Computed values

Al1 Hg1 In1 S2 Se2 (C2), neutral vacancy on the In sublattice, 35-atom simulation cell, with respect to the elemental phases | r2SCAN+D3(BJ) (remark: doubtful: it includes the strain energy of another functional's geometry) | defect formation energy 4.1 eV
NbWS2Te2 (P3m1) | PBE+D3(BJ) | lattice parameter a 3.391 angstrom | unit cell dimension c 12.75 angstrom
B2 MgSc, neutral Mg-on-Sc antisite defect, 32-atom supercell, Mg-rich conditions | PET-MAD-S 1.6 (machine-learned potential) | defect formation energy 0.1 eV
Pb1 Sc3 (100) surface (I4/mmm), 6.5 Å thick film | GGA-PBEsol | mean density of states in a window of roughly ±0.2 eV centred on E_F 1.747 states/eV per atom